Computed values

Formula; Case; Functional; Remark; Minimum non-bonding separation of adsorbate H from surface O [Å]
NEt3 adsorbed on amorphous SiO2 with 2.1 OSiMe3 and 2.1 OH per nm²; coverage 0.69 per nm², intact; r2SCAN+rVV10; "one small patch, and a learned potential made the glass; the surface is metastable, as it has a lower form"; 2.47